Calculated properties

Q: What does r2SCAN give for C_i near the SiO$_{2}$/4H-SiC(1$\bar{1}$00) interface (1.1 Å into the amorphous SiO2 from interface 1, bonded to 1 C + 1 O at charge +2, bonded to 1 O at charge -2, Fermi level at the VBM of 4H-SiC, against graphite) (remark: one site in one model; includes a wider rearrangement of the stack; its rebonding leaves an atom further out short of a bond; not checked against measurements)?
A: The E$_{f}$ (q = +1) is -0.27 eV, the E$_{f}$ (q = 0) is 0.88 eV, the E$_{f}$ (q = -1) is 3.21 eV and the E$_{f}$ (q = -2) is 6.20 eV.